First-principles data

When Rb2Bi2S3F2 (C2/m) is calculated with r²SCAN+rVV10 shifted to the HSE06 gap, the calculated onset above band gap is 0.03 eV, the onset of direct absorption at 10 per μm is 2.90 eV, the direct absorption at 589 nm is 0.00 per μm and the efficiency of an ideal solar cell 0.5 μm thick by direct absorption is 18.7 %.